We ran DFT-HSE06 on a nearest-neighbor Vac_O–Ba_Hf pair in monoclinic hafnium oxide (charge -3, spin 1/2, on the O site with 3 Hf at a mean 2.08 Å, about C1 symmetry, nucleus: Ba with 7 O at 2.39 to 3.08 Å, part of the defect, 3.39 Å from the atom with the most spin) and found that its e²qQ/h of ¹³⁷Ba is -116 MHz, its nuclear quadrupole coupling asymmetry η is 0.64, its spin density integrated over the atom's Voronoi cell is 0.023 electrons, its net p-electron spin within the atom's projector augmented-wave sphere is 0.003 electrons and its d-orbital spin population in the atom's PAW sphere is 0.007 electrons.